Calculated properties

crystal & space group & system & functional & result \\
\hline
CaPbO2 & Pmma & - & GGA-PBEsol & a-axis length 4.867 Å; lattice parameter b 4.940 Å; c-axis lattice parameter 5.275 Å; mass density 7.314 g/cm3; average nearest-neighbor distance 2.319 Å \\
molybdenum rhenium telluride (MoReTe$_{4}$) & P-6m2 & under 2 GPa & rVV10 & a-axis length 3.615 Å; c-axis lattice parameter 13.56 Å; mass density 8.573 g/cm3; average nearest-neighbor distance 2.741 Å; shortest Mo–neighbor distance in the first coordination shell 2.762 Å; longest center-to-vertex distance in the Mo coordination polyhedron 2.762 Å \\
NiZnAl2 & P21/m & -1% biaxial strain in the (010) plane & GGA-PBE & a-axis length 6.184 Å; lattice parameter b 2.960 Å; c-axis lattice parameter 6.240 Å; mass density 5.189 g/cm3; average nearest-neighbor distance 2.457 Å; shortest Ni–neighbor distance in the first coordination shell 2.401 Å \\
scandium indium gallium oxide (ScInGa$_{2}$O$_{6}$) & R3 & (0001) biaxial strain, ε = +2.4% & GGA-PBE & a-axis length 5.403 Å; c-axis lattice parameter 13.83 Å; mass density 5.629 g/cm3; average nearest-neighbor distance 2.056 Å; shortest In–neighbor distance in the first coordination shell 2.139 Å; longest center-to-vertex distance in the In coordination polyhedron 2.333 Å \\